Simulation summary

the reaction CH3OH* → CH3O* + H* on Mo(110) precovered with 2.3 acac per nm², 1.75 nm² cell, acac: acetylacetonate by harmonic transition-state theory on RPBE//rev-vdW-DF2 (remark: the layer has a lower arrangement that the search missed; the barrier may be too high, as the path starts above the reactants' lowest state; any barrier to entering the layer is left out) => log10 of the reaction probability per collision from the gas (300 °C, if the layer doesn't block it) -8.3
the reaction AlH3(N(CH3)3)* → AlH3* + N(CH3)3* on Ru(0001) precovered with 1.3 hfac per nm², 1.59 nm² cell, hfac: hexafluoroacetylacetonate by harmonic transition-state theory on optB88-vdW//rev-vdW-DF2 (remark: the same calculation in rev-vdW-DF2 missed its lab check on clean surfaces' barriers; may be too fast, as any rise to the separated fragments isn't counted) => log10 of the reaction probability per collision from the gas (300 °C, if the layer doesn't block it) 0.0
RhCl(CO)2(ads) → Rh(CO)2(ads) + Cl(ads) on Rh(111) at a Zn precoverage of 15.9 nm⁻², lateral cell area: 1.01 nm² by harmonic transition-state theory on optB88-vdW//rev-vdW-DF2 (remark: the same calculation in rev-vdW-DF2 missed its lab check on clean surfaces' barriers; may be too fast, as any rise to the separated fragments isn't counted) => log10 of the reaction probability per collision from the gas (300 °C) 0.0
decomposition of surface-bound CH3OH to surface-bound CH2OH and H on Ir(111) with 2.9 coadsorbed PF3 per nm², lateral cell area: 1.03 nm² by harmonic transition-state theory on optB88-vdW//rev-vdW-DF2 (remark: the same calculation in rev-vdW-DF2 missed its lab check on clean surfaces' barriers; any barrier to entering the layer is left out) => log10 of the reaction probability per collision from the gas (300 °C, if the layer doesn't block it) -3.1